Calculated properties

## rhombohedral AlInO₃ (space group R3c)
MACE-MPA-0+D3(BJ) (machine-learned potential) results
average volume per atom: 10.3 Å3/atom

## rhombohedral GeBiSbS₄ (space group R3m), neutral Bi antisite on the Ge site (BiGe), 28-atom supercell, elemental reference states
vdW-DF-C09 results
remark: doubtful: it includes the strain energy of another functional's geometry
formation energy E_f: 0.07 eV

## Li2NbSbO6 (space group R-3), neutral Sb vacancy, 40-atom cell
DFT (PBE) results
remark: doubtful: the cells may differ in a second way, such as a distortion that only some of them made, so their differences needn't come from the stated change
average outward displacement of the defect's nearest neighbors: 0.253 Å
maximum host-atom displacement: 2.692 Å

## cubic CaB₆(110) surface (space group Pm3̄m), thickness t = 14.7 Å
DFT (PBE) results
WF: 5.07 eV
experimental value: CaB6 (Pm-3m): work function = 2.86 eV (thermionic emitter)

## tetragonal BaAl₄ (space group I4/mmm), substitutional Si impurity at the Al site (SiAl) (5-fold site), doped at 1 in 20, biaxially strained by +1.5% in the (001) plane
DFT (PBE) results
remark: doubtful: it includes the strain energy of another functional's geometry
substitution energy E_sub: 0.02 eV

## orthorhombic PtSn₄(001) surface (space group Ccce), thickness t = 6.4 Å
DFT (PBEsol) results
remark: doubtful: it includes the strain energy of another functional's geometry
γ_surf: 0.75 J m-2

## CrSn₂, slab model of the (0001) surface, thickness ≈ 7 Å, Mo substituted for the outermost Cr
DFT (PBE) results
density of states N(E) averaged over approximately EF ± 0.2 eV: 0.817 states/eV per atom
maximum site-projected spin moment: 3.383 Bohr magnetons

## PtNiS2 (space group R3m), sheet, 1 layer
DFT-LDA results
cleaving energy: 0.48 J m-2